Calculated properties

Formula  Space group  Method  Result
Rb3RhH6  Fm-3m  PET-OMat-S (machine-learned potential)  Hill-averaged shear modulus G<sub>H</sub> 12.78 GPa; aggregate Young's modulus Y (VRH) 31.88 GPa; C<sub>11</sub> 43.98 GPa; C<sub>12</sub> 9.56 GPa; C<sub>44</sub> 10.45 GPa; ν<sub>VRH</sub> 0.247
monoclinic MoAs<sub>2</sub>  No. 12  PET-OMAD-S (machine-learned potential)  Hill-averaged shear modulus G<sub>H</sub> 83.84 GPa; aggregate Young's modulus Y (VRH) 210.7 GPa; ν<sub>VRH</sub> 0.256; polycrystalline longitudinal elastic wave velocity v<sub>l</sub> 5.578 km/s; polycrystalline transverse sound velocity 3.192 km/s; elastic Debye temperature θ<sub>D</sub> 414.5 K
Ga6N5P  P31m  PET-MAD-S 1.6+D3(BJ) (machine-learned potential)  Hill-averaged shear modulus G<sub>H</sub> 92.50 GPa; aggregate Young's modulus Y (VRH) 234.3 GPa; C<sub>11</sub> 302.5 GPa; C<sub>12</sub> 110.9 GPa; C<sub>13</sub> 86.47 GPa; C<sub>33</sub> 331.4 GPa
RbNaPtH2  R3m  PBEsol  Hill-averaged shear modulus G<sub>H</sub> 4.62 GPa; aggregate Young's modulus Y (VRH) 12.37 GPa; C<sub>11</sub> 24.04 GPa; C<sub>12</sub> 13.99 GPa; C<sub>13</sub> 7.42 GPa
hexagonal AlNb  No. 194  PET-OMAD-S (machine-learned potential)  Hill-averaged shear modulus G<sub>H</sub> 47.14 GPa; aggregate Young's modulus Y (VRH) 127.0 GPa; C<sub>11</sub> 179.2 GPa; C<sub>12</sub> 143.8 GPa; C<sub>13</sub> 77.71 GPa; C<sub>33</sub> 288.3 GPa
tetragonal Au<sub>4</sub>Pt<sub>2</sub>Ba  No. 139  MACE-MPA-0 (machine-learned potential)  Hill-averaged shear modulus G<sub>H</sub> 31.27 GPa; aggregate Young's modulus Y (VRH) 85.95 GPa; C<sub>11</sub> 143.5 GPa; C<sub>12</sub> 116.1 GPa; C<sub>13</sub> 76.01 GPa; C<sub>33</sub> 203.0 GPa
tetragonal In<sub>4</sub>AsPBi<sub>2</sub>  No. 82  PET-MAD-S 1.6+D3(BJ) (machine-learned potential)  Hill-averaged shear modulus G<sub>H</sub> 22.64 GPa; aggregate Young's modulus Y (VRH) 58.90 GPa; maximum phonon frequency at Γ (simulation cell) 297.6 cm-1; energy relative to the composition-weighted average of In<sub>2</sub>AsBi and In<sub>2</sub>PBi in their I-42d forms 0.027 meV atom⁻¹; ν<sub>VRH</sub> 0.301; polycrystalline longitudinal elastic wave velocity v<sub>l</sub> 3.506 km/s
TiMoC  Cm  PET-OMAD-S (machine-learned potential)  Hill-averaged shear modulus G<sub>H</sub> 118.6 GPa; aggregate Young's modulus Y (VRH) 304.1 GPa; ν<sub>VRH</sub> 0.282; polycrystalline longitudinal elastic wave velocity v<sub>l</sub> 7.464 km/s; polycrystalline transverse sound velocity 4.113 km/s; elastic Debye temperature θ<sub>D</sub> 591.2 K